harmonic transition-state theory on optB88-vdW//rev-vdW-DF2 predicts that the step in which adsorbed C<sub>2</sub>H<sub>5</sub> and adsorbed O react to give adsorbed CH<sub>3</sub>CH and adsorbed OH on Ru(10-15) (remark: the same calculation in rev-vdW-DF2 missed its lab check on barriers) has a lg(k<sub>f</sub>/s⁻¹) at 200 °C, site-normalised, unit coverages of -3.0, a lg(k<sub>f</sub>/s⁻¹) at 300 °C, site-normalised, unit coverages of -0.2, a lg(k<sub>f</sub>/s⁻¹) at 400 °C, site-normalised, unit coverages of 1.8 and a lg(k<sub>rev</sub>/s⁻¹) at 300 °C, site-normalised, unit coverages of 0.1.